Calculated properties

- NbIrGa in P$\bar{6}$2m: r2SCAN absolute value of eQV_zz/h at the gallium nucleus 27.9 MHz, frequency of the uppermost Ga NQR line 14.1 MHz
- Bi$_2$ZnRhO$_6$ in R3: r2SCAN local magnetic moment on Rh 0.37 μ_B
- La$_4$Rh$_3$Si in Pmm2: r2SCAN formation energy per atom -0.78 eV atom⁻¹
- Zr4IrPd in Cmmm: r2SCAN hyperbolic bandwidth 0.00 eV, mean imaginary dielectric constant ε₂ due to interband transitions at wavelengths of 800 to 2500 nm 46